First-principles data

2H-MoS2 (space group P63/mmc)
functional: r2SCAN+rVV10
formation energy of a surface S vacancy: 3.18 eV

BiGaS₃ (space group Ama2, no. 40)
functional: r2SCAN+rVV10
formation energy of a surface S vacancy: 2.31 eV